Computed values

1. Zr₃N₂(0001) (R-3c, #167), 10.5 Å thick film: DFT-PBE density of states within about 0.2 eV of the Fermi level 0.750 states/eV per atom
2. CoPdGe₂(100) (Pmn2₁, #31), 6.8 Å thick film: DFT-PBEsol density of states within about 0.2 eV of the Fermi level 0.579 states/eV per atom